a Ni9O10(1 -1 0) slab (P-1) (O termination above Ni, O, Ni and O) was studied in r²SCAN+U, where its outward relaxation of surface O atoms relative to the slab center equals -0.06 Å.
a Sr3Cu2O5(1 1 0) slab (Immm) (Sr3Cu2O3 termination above 2 O and, on the other side, 2 O termination above Sr3Cu2O3) was studied in DFT-r2SCAN, where its average surface formation energy equals 1.05 J/m^2 and its average tensile surface stress (τ_11 + τ_22)/2 equals 1.1 N/m.
Within r²SCAN+rVV10, the (10-14) surface of SrGa2Sb2 (R-3m) (ending in Ga over SrSb2) is found to have an outward relaxation of surface Ga atoms relative to the slab center of -1.30 Å.
a Cu3TeS3Cl(11-20) slab (R3m) (Cu termination above 2 S, from the bulk band edges) was studied in DFT-r2SCAN, where its ionization potential (IP) equals 5.63 eV.
a SrRhTeO6(0001) slab (P312) (half a plane of Sr termination above 3 O, from the bulk band edges) was studied in DFT-HSE06, where its CBM depth below vacuum equals 2.71 eV.
Within r²SCAN with HSE06 band edges, an interstitial H atom in BiZn2VO6 (P-1) (defect formation energy minimized over growth conditions) is found to have a formation energy in the +1 charge state with the Fermi level at the valence band maximum of -1.58 eV and a formation energy in the 0 charge state with the Fermi level at the valence band maximum of 1.51 eV.
The (10-14) surface of SrGaSn (P63/mmc) (ending in Ga over Sn) was studied in DFT-r2SCAN, where its electron work function equals 3.69 eV.
Within DFT-r2SCAN, a K2Hg7(10-11) slab (P-3m1) (2 Hg termination above Hg and 2 K) is found to have an electron work function of 3.32 eV.
a LaMgPtGe2(1 0 3) slab (I-4m2) (half a plane of Mg termination above Ge and, on the other side, half a plane of Mg termination above Pt) was studied in DFT-r2SCAN, where its average surface formation energy equals 1.07 J/m^2 and its average tensile surface stress (τ_11 + τ_22)/2 equals 1.1 N/m.
A H atom occupying a C lattice site in 4H-silicon carbide (Wyckoff 2a (0, 0, 0.19), at the chemical potential limit that most favors the defect) was studied in r²SCAN with HSE06 band edges (remark: further charges may be stable), where its energy of defect formation with the Fermi level at the gap centre equals 4.58 eV.
Within DFT-HSE06, a Ba2ZnB6O12(0 0 1) slab (P-1) (Zn termination above O, from the bulk band edges) is found to have a CBM depth below vacuum of 0.79 eV.
Within DFT-r2SCAN, a tetragonal Ru2Sn3(1 0 2) slab (Sn termination above Sn and 2 Ru) is found to have an electron work function of 4.32 eV.